Simulation summary

TaW3 in Pm-3n (+1% biaxial strain in the (110) plane) was studied in DFT-LDA, where its density of states within about 0.2 eV of the Fermi level equals 0.674 states/eV per atom, its energy relative to the unstrained cell equals 4.005 meV/atom and its mean in-plane stress, positive in tension equals 3.935 GPa. Within r²SCAN, monoclinic MgAl in P2/m (+1% uniaxial strain along [001]) is found to have a density of states within about 0.2 eV of the Fermi level of 0.425 states/eV per atom. tetragonal NaBiNb$_2$O$_6$ in P4mm (on the lattice of NaBiZr2O6) was studied in GGA-PBEsol, where its density of states within about 0.2 eV of the Fermi level equals 0.544 states/eV per atom. Within PW91, an ultrathin sheet of AuInS$_2$ (remark: doubtful) is found to have a density of states within about 0.2 eV of the Fermi level of 0.125 states/eV per atom.